α-cristobalite SiO2(101) with 4.9 single silanols per nm², etch step (*O)3Si(CH3) + Cl(g) → (*O)3Si(CH2•) + HCl(g) (Cl• taking H), 1.63 nm² cell | r2SCAN+rVV10 (remark: this method missed its lab check on barriers; semilocal DFT tends to lower or remove radicals' barriers) | reaction barrier measured from the adsorbed initial state: 0.04 eV | overall activation energy (maximum energy rise from any state to any later state, desorption included): 0.35 eV
β-Si<sub>3</sub>N<sub>4</sub>(0001) with respective NH<sub>2</sub> and NH surface densities of 6.0 and 6.0 nm⁻², reaction N-H* + N-Al(NH2)2* → (N)2Al(NH2)* + NH3 (condensation; following N-H* + AlMe3 → N-AlMe2* + CH4 and then N-AlMe2* + NH3 → N-AlMe(NH2)* + CH4 and then N-AlMe(NH2)* + NH3 → N-Al(NH2)2* + CH4; the grafted Al is bonded to one N and two NH2 of the surface), 1.50 nm² cell | r2SCAN+rVV10 (remark: not checked against measurements) | E<sub>a</sub>: 0.59 eV | activation barrier for the reverse reaction, starting from the adsorbed products: 0.07 eV
Ge(111), with one H on each top Ge atom, etch step (*Ge)GeH2Cl + H2O(g) → *GeH + GeH2Cl(OH)(g) (H2O breaking the last Ge-Ge back bond), 1.25 nm² cell | HSE06-D3(BJ)//r2SCAN+rVV10 with a CCSD(T) cluster correction (remark: r2SCAN+rVV10 missed its lab check on barriers) | reaction barrier measured from the adsorbed initial state: 1.85 eV | relative TS energy (separated reactants = 0): 1.65 eV | E<sub>a</sub>,rev (from adsorbed products): 1.40 eV
Si(100)-2×1 with the dangling bond of every dimer atom saturated by one Br, etch step (*Si)2(*SiBr)SiBr + H2O(g) + H2O(g) → (*Si)2(*SiBr)Si(OH) + HBr(g) + H2O(g) (H2O replacing Br, with a second H2O as the proton's relay), 1.18 nm² cell | HSE06-D3(BJ)//r2SCAN+rVV10 with a CCSD(T) cluster correction (remark: r2SCAN+rVV10 missed its lab check on barriers) | reaction barrier measured from the adsorbed initial state: 0.81 eV | relative TS energy (separated reactants = 0): 0.30 eV | E<sub>a</sub>,rev (from adsorbed products): 0.64 eV | overall activation energy (maximum energy rise from any state to any later state, desorption included): 0.81 eV